First-principles data

Q: What does r²SCAN+U give for Pu3HfO7 in Cmcm?
A: The nearest neighbours (Hf–O) is 2.07 Å and the nearest neighbours (Pu–O) is 2.25 Å.

Q: What does r²SCAN+rVV10 give for Co2PtSe6 in C2/m?
A: The nearest neighbours (Co–Se) is 2.34 Å and the nearest neighbours (Pt–Se) is 2.48 Å.

Task: estimate the r²SCAN+rVV10 result for Y₄RhCl₅ in C2/m.
Answer: nearest neighbours (Y–Rh) 2.66 Å and nearest neighbours (Y–Cl) 2.74 Å

Task: estimate the DFT-r2SCAN result for YZr₅In₆ in Immm.
Answer: nearest neighbours (Zr–In) 3.09 Å and nearest neighbours (Y–In) 3.19 Å